Simulation summary

Calculations on an O atom (in C4H10AlO; bonded to C and Al) of the adsorbed product of the step Ge-H* + AlMe2(OiPr) → Ge-AlMe(OiPr)* + CH4 on hydrogen-passivated Ge(100)-2×1 surface with a single H on every dimer atom (coverage 0.78 per nm²) with HSE06 ΔSCF on r2SCAN+rVV10 geometries (remark: not checked against measurements; the product may have lower forms) yield an O 1s core-level shift with respect to O bound to C and Al in gaseous dimethylaluminum isopropoxide of -1.03 eV.

Calculations on the aqueous cleavage of the Si-O bond of Si(OSiH3)2(O⁻)-OSiH3 (a cluster model of SiO2 in an alkali) by water (helped by H3PO4) (3 further explicit waters, etchant at 1 mol/L, associative path) with r2SCAN-D4/SMD//B3LYP-D4 (remark: this method missed its lab check; in ωB97M-V/SMD it lies below a neighboring minimum, so is no barrier from that side) yield a free energy of the Si–O bond-forming transition state TS1 relative to the isolated reactants at 25 °C of -5.4 kJ mol⁻¹ and a Gibbs free energy change at 25 °C from the isolated reactants to the third transition state (transfer of hydrogen) of -9.8 kJ mol⁻¹.